{"compound": "clean (0001) surface of ruthenium", "system": "reaction Hf(NMe2)4 → C8H23HfN4* + H* (by C-H scission; Hf(NMe2)4 = tetrakis(dimethylamido)hafnium) at a full inhibitor layer of 1,2,4-triazole (bound by triazole → C2H3N3*; 3.8 per nm²), surface cell area 1.57 nm², p = 10 Pa", "method": "transition-state theory on optB88-vdW//r²SCAN+rVV10", "remark": "not checked against measurements; assumes that the H is carried off; with estimated vibrations", "log10 of the net rate per site in s⁻¹, ignoring competing reactions (150 °C)": -0.6, "log10 of the net rate per site in s⁻¹, ignoring competing reactions (250 °C)": -1.8, "log10 of the net rate per site in s⁻¹, ignoring competing reactions (350 °C)": -2.6}
{"compound": "Si vacancy near the interface of SiO2 on Si(001) under 1.5% biaxial compression", "system": "2.1 Å into Si from interface 1, 4-fold Si-coordinated site", "method": "HSE06", "remark": "one site in one model", "net spin moment (charge state 0) [μB]": 0.00, "shortest distance across the vacancy, Si-Si (charge state 0) [Å]": 2.43}
{"compound": "zincblende Si₀.₅Ge₀.₅", "space_group": "#216", "system": "complex formed by an O interstitial and a F interstitial, alloy with ordered site occupancies, energetically preferred defect structure taken separately for each charge", "method": "DD-r²SCAN", "remark": "not checked against measurements", "relaxation volume (charge +1, Fermi level at the valence band top) [Å³]": 23.0, "relaxation volume (charge +1, Fermi level at the conduction band bottom) [Å³]": 20.4, "slope of the formation energy with tensile biaxial strain in the (001) plane (charge +1, Fermi level at the valence band top, minimum over orientations) [meV/%]": -168, "slope of the formation energy with tensile biaxial strain in the (001) plane (charge +1, Fermi level at the valence band top, maximum over orientations) [meV/%]": -148, "slope of the formation energy with tensile strain under uniaxial stress along [110] (charge +1, Fermi level at the valence band top, minimum over orientations) [meV/%]": -122, "slope of the formation energy with tensile strain under uniaxial stress along [110] (charge +1, Fermi level at the valence band top, maximum over orientations) [meV/%]": -21}
{"compound": "fluorinated β-Ga2O3(010), with 11.6 F per nm²", "system": "ligand transfer F* + Si(CH3)4 → CH3* + SiF(CH3)3, which hands CH3 to a top Ga atom (originally bonded to 3 F and 2 O), 1.37 nm² cell", "method": "ωB97M-V//r²SCAN+rVV10", "remark": "r2SCAN+rVV10 missed its lab check on barriers; a lower path may exist; the product has a lower form; the surface is metastable, as it has a lower form", "overall barrier (largest rise from any state to a later one, desorption included) [eV]": 1.57}